First-principles data

compound & functional & segregation energy E$_{seg}$ from the bulk [eV] \\
\hline
Se substituting for Si in atomic layer 1 of the interface between amorphous Ti$_{0.50}$Si$_{0.50}$ and Si (site 1, coordinated by 2 Ti and 3 Si, sample 13) & PET-MAD (a learned potential, unrelaxed) & -1.64 \\